- 3C-SiC (F-43m) with Bi on 3.12% of the Si sites (1.5×10²¹ cm⁻³), periodic array of neutral dopants, at the undoped r2SCAN lattice, no spin-orbit coupling: LAK on r²SCAN geometries (remark: the same calculation in HSE06 missed its lab check) calculated change in the gap between the host-like VBM and CBM on doping -0.029 eV
- thermal ALD cycle MoCl₅ / purge / CH₃OH / purge for Mo on Mo(321), doses: 10 Pa for 2 s then 100 Pa for 10 s, with 5 s purges: a mean-field microkinetic model on rev-vdW-DF2 (worse than guessing on published processes) (remark: this model missed its lab check; every site acts as a step edge in the model; no growth of Mo, with solid C favoured; that may be false, as this functional puts deposition too far uphill; not yet steady) net number of Mo atoms deposited per unit area per cycle at 400 °C -0.073 atoms/nm²